Formula; Symmetry; System; Method; Volume [Å³ per atom]
B₂Nb₄SnTe; P-6m2; +1.2% strain applied along the [11-20] axis; DFT-r2SCAN; 16.8
CHf₂N₄; P-3m1; +1% strain applied along the [0001] axis; PET-OMat-S (machine-learned potential); 12.5